We ran r²SCAN+rVV10 on AlMe2Cl adsorbed on bare NiSi(010), in the setting Pnma, whose b is the shortest axis (not dissociated, surface concentration 0.89E14 cm-2) (remark: the thin slab distorts; the surface is metastable, as it has a lower form; at best metastable, as a reacted form is lower in r2SCAN+rVV10) and found that its net Bader charge of the adsorbate is 0.05 e and its Φ(with adsorbate) − Φ(without adsorbate) is -0.35 eV.

We ran transition-state theory on r²SCAN+rVV10 on the reaction Al-O + H2S → Al-SH + H-O of one molecule with one Al-O bond in Al2O3 with an amorphous structure (bond selected as typical, Al–O distance 1.75 Å, first shell of 4 O for the attacked Al and 3 Al for the leaving O, Al–O–Al angles involving the bond 123°, 132°) (remark: not checked against measurements; a learned potential made the glass; other bonds change too; the search is unsure in glasses with a metal; includes the molecule's move from another atom, where it may react more easily; the attacked bond doesn't fully break; no tunnelling or back reaction) and found that its log₁₀ of the elementary-step rate constant in s⁻¹ once the molecule has reached the bond, at 400 °C is -1.2 and its log₁₀ of the elementary-step rate constant in s⁻¹ once the molecule has reached the bond, at 900 °C is 5.0.

When oxygen interstitial in the subsurface region of Al3Ta(110) (Al-terminated) (O areal density 1.4 nm⁻², energetically preferred site in the top 2.15 Å of the solid) is calculated with rev-vdW-DF2, the signed vertical distance of O above the clean slab's top atoms is -1.64 angstrom, the minimum O–Al interatomic distance is 1.85 angstrom, the minimum O–Ta interatomic distance is 2.08 angstrom and the Bader charge of the oxygen atom is -1.79 e.

When the gas-phase dissociative ionization e⁻ + AlCl2 → AlCl⁺ + Cl + 2 e⁻ is calculated with ωB97M-V//ωB97X-D3(BJ) (remark: not checked against measurements), the 0 K thermochemical threshold energy is 12.13 eV.

We ran HSE06 on r²SCAN geometries on glide by [110] on the (001) slip plane of TiO2 (titanium dioxide) (No. 136) (cut between adjacent atomic planes with a spacing of 1.48 Å) (remark: not checked against measurements; a relaxation didn't converge; the crystal is soft or unstable, so it depends on the cell's height; the crystal came apart on this path, so it's no barrier to slip) and found that its unstable SFE with out-of-plane relaxation only is 3260 mJ/m².

We ran r²SCAN + T-matrix and Boltzmann transport on a potassium substitutional on gallium in zinc-blende gallium arsenide (q = -2, K relaxed off-site, no electron–phonon scattering, defect density 1e20 cm⁻³) (remark: this method missed its lab check on dopants that give free carriers; the defect's scattering is probably a little low; rough, as an atom is too loosely held to be harmonic) and found that its κL (300 K, defect IFC perturbation only) is 15.3 W/mK.

We ran r²SCAN on HSE06 geometries on C on O's site in monoclinic ZrO2 (P21/c) (charge -1, spin 1/2, on the O site with 4 Zr at a mean 2.21 Å, about C1 symmetry) (remark: this charge is never the stable one) and found that its total spin-up minus spin-down population of the C atoms is 0.68 electrons, its total spin-up minus spin-down population of the O atoms is 0.19 electrons and its total spin-up minus spin-down population of the Zr atoms is 0.12 electrons.

When an oxygen vacancy in a Ti3AlC(001)/a-HfO2/Ti3AlC(001) electrode stack (2.1 Å from the outermost electrode layer at interface 2, site with 2 Hf + 1 Ti nearest neighbours, areal density 7.2×10¹³ cm⁻²) is calculated with DFT-r2SCAN (remark: one site in one model), the electron transfer to the electrode from the defect (QTAIM/Bader), number of electrons is -0.01 and the shortest distance d(Hf–Ti) across the vacancy site is 2.84 angstrom.

We ran DFT-HSE06 on Pca2₁ ZrO2 with 18.8% Tm on cation sites, compensated by vacancies on 4.69% of O sites (fully relaxed, single Zr26Tm6O61 SQS) (remark: not checked against measurements; the polar phase is strongly distorted) and found that its ε∞ (mean) is 4.47.

We ran PBEsol + harmonic transition-state theory on rescaled r²SCAN geometries and vibrations on oxygen interstitial migration in RuAl (ruthenium aluminide) (No. 221) (p(H2O) = p(H2) = 1 bar, assuming a dilute solution and no compound formation) (remark: not checked against measurements) and found that its common logarithm of the permeability coefficient in atoms per metre per second at 100 °C is -22.3, its common logarithm of the permeability coefficient in atoms per metre per second at 400 °C is -3.1 and its common logarithm of the permeability coefficient in atoms per metre per second at 800 °C is 5.9.

We ran r²SCAN+rVV10 on the Mo/o-Hf0.5Zr0.5O2/Mo stack in short circuit ((001)-oriented Pca2_1 film, (110)-oriented metal) (8 cation planes thick, ordered alloy, bcc Mo strained to fit the film, abrupt single-domain model, polarization counted from cubic fluorite, with 1/2 N added for each outermost cation at its top interface, polarized toward the top interface, at the interface that the polarization points away from) (remark: not checked against measurements) and found that its interfacial separation (outermost film cations to first electrode plane) is 2.79 angstrom, its buckling Δz of the first electrode plane is 0.28 angstrom, its σ_Bader (electrode half next to the interface) is 3.09 e/nm², its average Bader charge per O atom in the film's outermost O layer is -1.24 e and its largest outward offset of the film's O from its terminal cation layer is 1.48 angstrom.

When one Ir adatom on free-standing monolayer 1H-MoS2 carrying a columnar O double substitution of S (activated state for permeation through the membrane) is calculated with r²SCAN+rVV10, the normal distance to the central plane of the 2D layer is 0.32 angstrom, the Ir Bader charge is 0.23 e, the local magnetic moment on the Ir atom from Hirshfeld partitioning is 0.18 μ_B, the total spin moment of the cell is 1 μ_B, the closest Ir–O distance is 2.16 angstrom and the closest Ir–S distance is 2.26 angstrom.

When wet-chemical Si-Ge bond oxidation in SiGe (Si(GeH3)(OH)2-GeH3 cluster) by aqueous H2O2 containing HCl (3 additional explicit water molecules, 1 M preassociated etchant, stepwise oxidation) is calculated with ωB97M-V/SMD//B3LYP-D4 (remark: this method missed its lab check), the complexation free energy at 25 °C (reactant complex minus separated reactants) is 11.2 kJ/mol, the Gibbs free energy of the first transition state (Si-O bond formation and H transfer) relative to the separated reactants at 25 °C is 55.8 kJ/mol, the ΔG(INT) vs. separated reactants (adduct, 25 °C) is 48.6 kJ/mol, the relative Gibbs energy of TS2 at 25 °C (forming Ge–O, breaking Si–Ge and O–O, transferring H, separated reactants = 0) is 95.3 kJ/mol and the Gibbs energy ΔG of the post-reactive complex relative to the reactants at infinite separation (25 °C) is -469.5 kJ/mol.

When an In atom (bonded to 4 O; 3.15 Å from the defect) at an O vacancy holding one H (charge -1; as H on metal; the missing O was bonded to 1 In, 1 Ga and 2 Zn; nearest metals Zn at 1.7 Å, Ga at 2.0 Å, Zn at 2.3 Å, In at 2.5 Å and Zn at 3.2 Å) in InGaZnO4 in a low-density amorphous state at 4.75 g/cm³ is calculated with HSE06 on r²SCAN geometries (remark: such values missed their lab check, which had only other elements; a learned potential made the glass; it may ionize in a larger cell; metals trap two of the electrons, and in HSE06 such forms are almost never as stable as charge +1), the quadrupole coupling constant C_Q of ¹¹⁵In is -336 MHz.

When one N atom on free-standing pristine monolayer 1H-WS2 is calculated with rev-vdW-DF2 on r²SCAN+rVV10 geometries (remark: r2SCAN+rVV10 missed the one such barrier measured; bonds of the sheet break open; partly strain, at r2SCAN+rVV10's lattice constant), the E(TS) − E(sheet) − E(free atom) for passage through the sheet is -0.06 eV and the energy relative to ½ N2 (at the transition state for passing through) is 5.06 eV.

When the carbon vacancy adjacent to the silicon vacancy in 4H-silicon carbide (4H polytype, charge 0, spin 1, on the hexagonal site of Si and the quasi-cubic site of C, about Cs symmetry, nucleus: C with 4 Si at 1.88 to 1.90 Å, 2.98 Å from the atom with the most spin) is calculated with DFT-HSE06 (remark: the ground state is unsure), the ¹³C hyperfine tensor eigenvalue with the smallest absolute value is 6.26 MHz, the ¹³C hyperfine principal value A2 (intermediate in magnitude) is 6.33 MHz, the largest-magnitude principal component of the carbon-13 HFC tensor is 11.0 MHz and the core contribution to A_iso(¹³C) is -1.44 MHz.

When an In atom (neighbours O at 2.12, 2.16, 2.21, 2.41, 2.50 and 2.55 Å; H at 1.92 Å; nearest metal Ga at 2.97 Å; 1.92 Å from the defect) at interstitial H (charge -1; as H on metal; nearest metals In at 1.9 Å, In at 2.0 Å, Ga at 2.8 Å, Ga at 3.0 Å and In at 3.3 Å) in amorphous In-Ga-Zn oxide (In:Ga:Zn = 2:2:1) is calculated with HSE06 ΔSCF on r²SCAN geometries (remark: not checked against measurements; a learned potential made the glass; usually not the lowest form at this charge; without the cell's charged background, about 0.2 eV higher per unit of positive charge), the In 3d chemical shift in binding energy, referenced to the average of all In sites in the defect-free film is -0.01 eV.

When the C–Tc pair (neutral atoms, isolated) (lowest-energy state found, with respect to the isolated atoms) is calculated with scalar-relativistic Hartree-Fock (remark: not checked against measurements), the interatomic potential at 1 Å is 32.15 eV, the interatomic potential at 1.1 Å is 16.81 eV, the interatomic potential at 1.2 Å is 8.085 eV, the interatomic potential at 1.3 Å is 3.201 eV and the interatomic potential at 1.4 Å is 0.601 eV.

We ran DFT-HSE06 on H interstitial near the amorphous Al2O3/amorphous InGa3Zn2O8 interface (host a-InGa3Zn2O8, depth from interface 1: 0.6 Å, bonded neighbors: 1 O at q = +1, 1 Ga and 1 Zn at q = -1) (remark: one site in one model; the H stays a proton, with its electrons on the stack's own atoms) and found that its net spin magnetic moment in charge state 0 is 1 μ_B, its shortest bond distance from the H atom, to a neighbouring O, charge state 0 is 0.966 angstrom, its IAO charge of the H atom, charge state 0 is 0.37 e and its Hirshfeld spin population of the most spin-polarized atom, Ga, charge state 0 is 0.40 μ_B.

When the gas-phase reaction FeCp2 + H2O → FeCp(OH) + CpH is calculated with transition-state theory on ωB97M(2)//PBE0-D3(BJ) (remark: not checked against measurements; the saddle lies below the separated products; far from the other functionals; the products need a change of spin; the barrier from the reactants' complex may be much higher), the log10(k′/s⁻¹), with k′ the pseudo-first-order rate constant at 100 Pa co-reactant and 200 °C is -30.8, the log10(k′/s⁻¹), with k′ the pseudo-first-order rate constant at 100 Pa co-reactant and 300 °C is -24.7 and the log10(k′/s⁻¹), with k′ the pseudo-first-order rate constant at 100 Pa co-reactant and 400 °C is -20.3.

We ran r²SCAN+rVV10 on a shorted ferroelectric capacitor with P4mm PbTiO3(001) meeting the terminal Co plane of CoAl(001) at both interfaces (17 cation planes thick, ending in PbO, CsCl-type CoAl strained to fit the film, abrupt single-domain model, at the interface that the polarization points toward) (remark: not checked against measurements) and found that its surface density of contacts between the film's O and the electrode's Co is 6.6 per nm², its d_min(O_film–Co_electrode) is 2.12 angstrom, its mean separation of film O and electrode Co atoms in contact across the interface is 2.12 angstrom, its surface density of contacts between the film's Pb and the electrode's Co is 6.6 per nm², its d_min(Pb_film–Co_electrode) is 2.37 angstrom and its mean separation of film Pb and electrode Co atoms in contact across the interface is 2.37 angstrom.

When gaseous AuI (name: gold monoiodide) is calculated with r²SCAN-D4//ωB97X-D3(BJ) (remark: not checked against measurements; includes a large, rough spin-orbit shift), the vertical ionization energy is 9.04 eV and the adiabatic ionization energy (AIE) is 9.04 eV.

We ran r²SCAN on r²SCAN+rVV10 geometries on a C atom (bonded to H and 2 C; 3.0 Å above the adsorbate-free surface's top heavy atom) of intact adsorbed pyridine on bare (001) surface of C54-TiSi2 (θ = 0.64 nm⁻²) (remark: the thin slab distorts; the surface is metastable, as it has a lower form) and found that its Q_Bader of C (ground state) is -0.01 e, its Bader charge on C in the core-hole state, including the charge of the hole is -1.27 e and its Bader electrons gained by the adsorbate upon core-hole creation (overestimates the charge transfer) is 0.96.

We ran DFT-PBEsol on polar orthorhombic (space group No. 29) Hf0.5Zr0.5O2 co-substituted with La (6.25% of cation sites) and Sc (6.25% of cation sites) plus compensating O-site vacancies (3.12% of O sites) (fully relaxed, one Hf14Zr14La2Sc2O62 special quasirandom structure (SQS), single-domain, x_1 along the long axis and x_3 along P, with P referenced to fluorite) (remark: not checked against measurements; the polar phase is strongly distorted) and found that its piezoelectric coefficient e33 is -0.48 C/m², its piezoelectric coefficient e31 is 0.30 C/m², its piezoelectric coefficient e32 is -0.77 C/m², its piezoelectric coefficient e15 is 0.26 C/m² and its piezoelectric coefficient e24 is 0.84 C/m².

We ran ωB97M-V/SMD//B3LYP-D4 on TS3 for Si–N cleavage in Si(NH2)2(OH)-NHSiH3 (Si3N4 cluster model) by H2SO4 in water (3 further explicit waters, etchant at 1 mol/L, its parts already together, associative path; at this point: Si-O breaks and H transfer) and found that its Si(central)–N(leaving) Wiberg index is 0.70, its central Si atomic charge (IAO) is 1.76 e and its IAO charge on the leaving N is -1.20 e.

We ran TASK on V_O+H+F near the interface of amorphous SiO2 on amorphous InGaZnO4 (5.6 Å into the a-SiO2 from interface 1) (remark: one site in one model; one charge is only metastable; the same calculation in HSE06 missed its lab check) and found that its +2/0 trap level above the valence band edge of amorphous InGaZnO4 is 2.81 eV.

When an isolated pair of neutral Xe and Bi atoms (lowest electronic state found, head-on collision, by centre-of-mass energy) is calculated with scalar-relativistic ωB97M-V (remark: not checked against measurements; lacks spin-orbit coupling, which matters here), the apsis of the collision at 1 eV is 2.931 angstrom, the apsis of the collision at 3 eV is 2.422 angstrom, the apsis of the collision at 10 eV is 2.039 angstrom, the apsis of the collision at 30 eV is 1.709 angstrom and the apsis of the collision at 100 eV is 1.357 angstrom.

When InMe3 adsorbed on bare wurtzite ZnO(10-10) (not dissociated, surface concentration 0.75E14 cm-2) is calculated with rev-vdW-DF2//r²SCAN+rVV10 (remark: not checked against measurements; partly dissociated, with a bond stretched by over 18%; at best metastable, as a reacted form is lower in r2SCAN+rVV10), the E_ads (negative for stable adsorption) is -1.64 eV.

We ran RPBE ΔSCF on r²SCAN+rVV10 geometries on a C atom (bonded to O and Mo, and to 3 Mo of the surface; C-O 1.36 Å, C-Mo 2.51 Å, C-surface Mo 2.02 to 2.28 Å; one of 2 alike) of intact adsorbed Mo(CO)6 on clean (110) surface of molybdenum (θ = 0.89 nm⁻²) (remark: not checked against measurements; partly dissociated, with a bond stretched by over 18%) and found that its C 1s core-level shift (work function of the adsorbate-free surface added) with respect to C bound to O and Mo in gaseous molybdenum hexacarbonyl is -4.30 eV.

We ran ωB97M(2)//PBE0-D3(BJ) on the gas-phase reaction [NbI5]2 → 2 NbI5 (remark: not checked against measurements) and found that its dissociation enthalpy (T = 298 K) is 86.0 kJ/mol.

When layered hexagonal phase of AlN containing calcium at 16.7% and titanium at 16.7% of the cation sites, constrained to stay flat (fully relaxed, single Al32Ca8Ti8N48 SQS) is calculated with DFT-r2SCAN (remark: not checked against measurements), the lattice parameter a is 3.434 angstrom and the unit-cell edge c is 4.322 angstrom.

When the etch step (*O)3Si(CH3) + HF(g) + HF(g) → (*O)2SiF(CH3) + *OH + HF(g) (HF breaking the Si-O back bond, with a second HF as the proton's relay) on amorphous SiO2 surface bearing 4.1 Si-CH3 groups per square nanometer (initial d(Si-O) = 1.61, 1.64, 1.66 Å and d(Si-C) = 1.84 Å at the reacting Si, 1.66 Å bond broken, cell area 1.45 nm²) is calculated with r²SCAN+rVV10 (remark: one patch of a glass that a learned potential made; one site of one small amorphous model), the vacuum-referenced highest occupied eigenvalue of the slab prior to the step is -7.25 eV, the position of the slab's lowest empty level prior to reaction, with the vacuum level set to zero is -1.11 eV and the change Δp in the outward component of the cell's electric dipole moment from the starting surface to the activated complex is -0.18 e Å.